Task: estimate the r2SCAN result for the La_Zr-Sr_Hf complex in ordered Hf0.5Zr0.5O2 in Pc, No. 7 (polar orthorhombic phase, Hf and Zr in alternate (001) planes, charge -1) (remark: such values missed their lab check, which had only other elements).
Answer: defect-induced change in the 3d binding energy of one zirconium atom 3.4 Å from the center of the defect (initial-state model, relative to the perfect crystal) -0.35 eV

Q: What does r2SCAN give for the Nb_Zr-V_O complex in m-ZrO2 (charge +1, on the O site with 3 Zr at 2.05 to 2.16 Å) (remark: such values missed their lab check, which had only other elements)?
A: The defect-induced change in the 3d binding energy of one zirconium atom 2.5 Å from the center of the defect (initial-state model, relative to the perfect crystal) is 0.08 eV, the defect-induced change in the 3d binding energy of one zirconium atom 2.6 Å from the center of the defect (initial-state model, relative to the perfect crystal) is 0.24 eV, the defect-induced change in the 3d binding energy of one zirconium atom 4.0 Å from the center of the defect (initial-state model, relative to the perfect crystal) is 0.25 eV and the defect-induced change in the 3d binding energy of one zirconium atom 4.1 Å from the center of the defect (initial-state model, relative to the perfect crystal) is 0.29 eV.